Compound, Symmetry, Case, Method, Result
cobalt metal (Co), "Fm-3m, No. 225", "Si solute atom at the (111) surface, substitutional Si in the topmost Co layer at the base of a close-packed step (type B, triangular microfacet), Si–Si spacing 7.3 Å along the step, unreconstructed vicinal (332) with 11.3 Å terraces", GGA-PBEsol, Si magnetic moment 0.1 μB
Hf, P63/mmc, Si migration by the interstitial mechanism, r²SCAN, transition-state silicon magnetic moment 0 μB; V_rel (saddle point) 19.4 Å³; closest Si-Hf contact in the saddle-point configuration 2.45 Å